DFT results

With r2SCAN, we obtain for PdTe5 (P2/m) a mean distance from Te to its nearest neighbour of 2.802 Å.